First-principles data

* Hf2ZrTi2N5 (Imm2), +3% biaxial strain in the (001) plane: PBEsol distance from hafnium to the furthest atom in its first coordination sphere 2.275 Å, lattice strain perpendicular to the (001) planes -1.967 %
* orthorhombic ordered Hf0.75Zr0.25O2 (#38), (100) biaxial strain, ε = +0.8%: r²SCAN distance from hafnium to the furthest atom in its first coordination sphere 2.060 Å, lattice strain perpendicular to the (100) planes -0.608 %
* Hf2TiGeO8 (P2), +0.75% uniaxial strain along [001]: r²SCAN distance from hafnium to the furthest atom in its first coordination sphere 2.112 Å, average transverse strain -0.247 %
* HfTi3Si8 (C222), +1% biaxial strain in the (001) plane: PBEsol distance from hafnium to the furthest atom in its first coordination sphere 2.867 Å, lattice strain perpendicular to the (001) planes -0.368 %
* FeB-type hafnium monosilicide, +1% [100] uniaxial strain: r²SCAN distance from hafnium to the furthest atom in its first coordination sphere 2.893 Å, average transverse strain -0.280 %
* orthorhombic BiHf2KO6 (#25), -1.5% [010] uniaxial strain: r²SCAN distance from hafnium to the furthest atom in its first coordination sphere 2.190 Å, average transverse strain 0.422 %
* orthorhombic ordered Hf0.6Zr0.4N (#71), -3% [010] uniaxial strain: PBEsol distance from hafnium to the furthest atom in its first coordination sphere 2.277 Å, average transverse strain 0.488 %
* orthorhombic HfNTi (#31): PBE distance from hafnium to the furthest atom in its first coordination sphere 2.229 Å
* monoclinic HfMgO7Si2 (#5), -3% [010] uniaxial strain: PBE distance from hafnium to the furthest atom in its first coordination sphere 2.142 Å, average transverse strain 0.886 %
* monoclinic Hf2O8TiV (#3), +1.2% [010] uniaxial strain: PBEsol distance from hafnium to the furthest atom in its first coordination sphere 2.090 Å, average transverse strain -0.514 %
* monoclinic C3HfTa2 (#12), -1.5% [010] uniaxial strain: PBE distance from hafnium to the furthest atom in its first coordination sphere 2.288 Å, average transverse strain 0.345 %
* monoclinic ordered Hf0.25Ti0.75O2 (#10), (001) biaxial strain, ε = -0.5%: PBEsol distance from hafnium to the furthest atom in its first coordination sphere 2.084 Å, lattice strain perpendicular to the (001) planes 0.637 %
* orthorhombic HfNbO8Zr2 (#25), (001) biaxial strain, ε = +1%: PBEsol distance from hafnium to the furthest atom in its first coordination sphere 2.073 Å, lattice strain perpendicular to the (001) planes -0.436 %
* HfTiN2 (Pmmn), at 4.5 GPa: PBE distance from hafnium to the furthest atom in its first coordination sphere 2.228 Å, ΔV/V0 -1.655 %
* orthorhombic HfPtSi (#62), (001) biaxial strain, ε = +1.2%: PBEsol distance from hafnium to the furthest atom in its first coordination sphere 3.471 Å, lattice strain perpendicular to the (001) planes -0.832 %
* HfSiO4 (Fmmm), -0.8% uniaxial strain along [010]: r²SCAN distance from hafnium to the furthest atom in its first coordination sphere 1.937 Å, average transverse strain 0.322 %